formula & case & method & remark & reaction enthalpy ΔH at T = 298 K [eV] \\
\hline
MoF$_5$(g) + 5/2 H$_2$O(g) → Mo(s) + 5/4 O$_2$(g) + 5 HF(g) & - & ωB97M(2) with measured sublimation enthalpies & the same calculation in ωB97M-V missed its lab check & 5.71 \\
the reaction Ru(Me-amd)2(CO)2(g) + 4 O2(g) → Ru(s) + 4 CO2(g) + 4 HCN(g) + 2 CO(g) + 7 H2(g) & Me-amd: N,N'-dimethylacetamidinate & CCSD(T) with measured sublimation enthalpies & - & -10.52 \\